First-principles data

A C–Mg defect pair (C_{O}–Mg_{Hf}) in monoclinic HfO2 (space group P21/c, No. 14) was studied in PBE0, where its metastable transition level ε(0/-) measured from the VBM equals 4.13 eV, its metastable transition level ε(-/2-) measured from the VBM equals 4.09 eV, its metastable transition level ε(2-/3-) measured from the VBM equals 4.32 eV and its metastable transition level ε(3-/4-) measured from the VBM equals 4.28 eV.